DFT results

Within r2SCAN+D3(BJ)-ATM, Na2La2Se3S in Cm (remark: doubtful: it includes the strain energy of another functional's geometry) is found to have an energy of mixing from NaLaSe2 and NaLaS2 in the R-3m structure of 3.235 meV/atom.